formula  system  theory  remark  result
CHC(C)O(ads) on Ru(10$\bar{1}$5)  -  rev-vdW-DF2  -  adsorbate net charge from Bader charge analysis -1.25 e; adsorption-induced work function shift Δφ for a surface area of 1.35 nm² per adsorbate 0.10 eV; highest harmonic wavenumber of the adsorbate 2898 cm⁻¹
atomic Cl adsorbed on bare TiC(100)  coverage 0.82 per nm²  r2SCAN+rVV10  -  Q$_{Bader}$(adsorbate), net -0.65 e; adsorption-induced work function change 0.77 eV; absolute Hirshfeld spin moment of the adsorbate 0.00 μ_B
CH$_{4}$-adsorbed α-cristobalite SiO$_{2}$ (101) surface, 4.9 single silanol groups/nm²  intact molecule, surface coverage 0.61 nm^-2  r2SCAN+rVV10  -  Q$_{Bader}$(adsorbate), net 0.01 e; ΔE$_{vac}$ on adsorption -0.09 eV
cyclic adsorbate cyclo[C(CC)CHCH(O)CHCHCH] on a Mo(111) slab  -  rev-vdW-DF2  -  adsorbate net charge from Bader charge analysis -2.54 e; adsorption-induced work function shift Δφ for a surface area of 1.2 nm² per adsorbate -0.16 eV; highest harmonic wavenumber of the adsorbate 3087 cm⁻¹
SiCl$_{2}$CH$_{3}$(ads) on TiSi$_{2}$(021) (C49 structure, Si termination, a < c < b)  -  rev-vdW-DF2  -  adsorbate net charge from Bader charge analysis -0.14 e; adsorption-induced work function shift Δφ for a surface area of 1.36 nm² per adsorbate -0.12 eV; highest harmonic wavenumber of the adsorbate 3026 cm⁻¹
(2,4-dimethylpentadienyl)(ethylcyclopentadienyl)ruthenium adsorbed on β-Si3N4(0001) with 6.0 F and 6.0 NH per nm²  coverage 0.67 per nm², intact  r2SCAN+rVV10  -  Q$_{Bader}$(adsorbate), net 0.04 e; ΔE$_{vac}$ on adsorption -0.27 eV
SiBr$_{2}$Cl/t-WSi$_{2}$(112) (Si-terminated)  -  rev-vdW-DF2  -  adsorbate net charge from Bader charge analysis -0.29 e; adsorption-induced work function shift Δφ for a surface area of 1.24 nm² per adsorbate 0.36 eV; highest harmonic wavenumber of the adsorbate 523 cm⁻¹
Ni(CH3NC(CH3)NCH2)(Me-amd) adsorbed on Ni-terminated δ-Ni2Si(100) (axes b < a < c)  Me-amd: N,N'-dimethylacetamidinate  rev-vdW-DF2  -  adsorbate net charge from Bader charge analysis -1.09 e; adsorption-induced work function shift Δφ for a surface area of 1.57 nm² per adsorbate -1.24 eV; highest harmonic wavenumber of the adsorbate 3068 cm⁻¹
MgCp2 adsorbed on bare CoSi2(111), ending in a Si-Co-Si trilayer  coverage 0.91 per nm², intact  r2SCAN+rVV10  partly dissociated, with a bond stretched by over 18%  Q$_{Bader}$(adsorbate), net 0.12 e; adsorption-induced work function change -1.57 eV
Co/Si-terminated CoSi(100) with adsorbed N(CH$_{3}$)$_{2}$  -  rev-vdW-DF2  -  adsorbate net charge from Bader charge analysis -0.64 e; adsorption-induced work function shift Δφ for a surface area of 1.17 nm² per adsorbate -0.51 eV; highest harmonic wavenumber of the adsorbate 3024 cm⁻¹
Co(0001)-adsorbed SiN(C(CH$_{3}$)(NCH$_{3}$))(CH$_{3}$)  -  rev-vdW-DF2  -  adsorbate net charge from Bader charge analysis 0.28 e; adsorption-induced work function shift Δφ for a surface area of 0.85 nm² per adsorbate -2.08 eV; highest harmonic wavenumber of the adsorbate 3078 cm⁻¹
RuCp2 adsorbed on Si(111), with one CH3 on each top Si atom  intact molecule, surface coverage 0.87 nm^-2  r2SCAN+rVV10  -  Q$_{Bader}$(adsorbate), net -0.01 e; ΔE$_{vac}$ on adsorption -0.06 eV